DFT results

LDA gives the (112̄0) surface of InAl₂P₃ (P3m1) (8.0 Å thick) a computed minimum direct band gap of 1.530 eV.
rSCAN gives the (101̄0) surface of lithium thiogallate (LiGaS₂) (P3̄m1) (18.3 Å thick) a computed minimum direct band gap of 1.831 eV. In experiments on bulk LiGaS2 (Pna21), the band gap is 4.15 eV.